Computed values

With rev-vdW-DF2, we obtain for the band of the skeletal bend at C bonded to three C and N (mixed with the skeletal bend at Mo bonded to three N and O; rock of CH3 bonded to C; one mode per cell) at the reacting site after the step O-H* + Mo(NtBu)2(NMe2)2 → O-Mo(NtBu)2(NMe2)* + HNMe2 on α-cristobalite SiO2(101) with 4.9 single silanols per nm² (1.6 nm² cell) (remark: not checked against measurements; the product may have lower forms) an absolute IR intensity A per cell (E-field perpendicular to the surface) of 0.7 km/mol.